| crystal | case | functional | remark | gallium-71 quadrupolar coupling C_Q [MHz] |
|---|---|---|---|---|
| amorphous InGaZnO4 | Ga atom (bonded to 4 O at 1.82 to 1.88 Å), pristine, quenched model 2 | LAK on r²SCAN geometries | such values missed their lab check; a learned potential made the glass | 16.0 |